Simulation summary

Q: What does PBEsol give for an In-on-Al substitution (In_Al) (next to 9 Al and 3 Ni) in NiAl in P3̄m1 (1 out of 27)?
A: The mean density of states in a window of roughly ±0.4 eV centred on EF is 1.064 states/eV per atom.

Task: estimate the r2SCAN result for BaSc₂S₃ in P3̄m1.
Answer: mean density of states in a window of roughly ±0.4 eV centred on EF 0.451 states/eV per atom